Calculations on ordered Hf0.5Zr0.5B (space group Amm2) with LDA (remark: doubtful: it includes the strain energy of another functional's geometry) yield an E_mix (ref. HfB and ZrB, both Cmcm) of 5.748 meV/atom.